Computed values

formula, space group, case, theory, result
monoclinic ZnInGaSnN4, Pm, -, HISS+SOC, "theoretical direct gap E_g,dir 1.550 eV"
orthorhombic Ti4Pt4Pb3Si, Pmm2, -, PBEsol, theoretical band gap 0.65 eV
orthorhombic AgYAl4, Immm, -, LDA (VWN), theoretical band gap 0.00 eV
monoclinic Ga3Al2AsN2P2, Cm, -, PET-OMAD-S (machine-learned potential), lowest q = 0 optical phonon frequency ν_opt (minus sign if imaginary) 75.81 cm^-1
TeSe3O, P1, -2% biaxial strain in the (010) plane, HSE06, "theoretical direct gap E_g,dir 2.307 eV"
tetragonal SrAg2GeP, I4mm, -, MACE-MPA-0 (machine-learned potential), G_H 29.49 GPa; Young's modulus E in the Hill approximation 75.99 GPa; elastic stiffness constant C11 105.6 GPa; elastic stiffness constant C12 24.72 GPa; elastic stiffness constant C13 46.16 GPa; elastic stiffness constant C33 93.66 GPa
Ba2CdWO6, I4/m, at 2 GPa, r2SCAN, lowest q = 0 optical phonon frequency ν_opt (minus sign if imaginary) 39.88 cm^-1
trigonal BaV2PdO8, P-3, -1% (11-20) biaxial strain, r2SCAN, static dielectric constant 11.3